Computed values

## (010) SnPb₂SiCGe₃ surface (space group Amm2, #38), 16.6 Å thick
PBEsol results
calculated band gap: 0.00 eV

## (101̄0) MgGdGa surface (space group P6̄2m, #189), 18.8 Å thick
r2SCAN results
remark: doubtful
density of states within about 0.2 eV of the Fermi energy: 0.353 states/eV per atom
electron spin polarization in an energy window around E_F: -22.73 %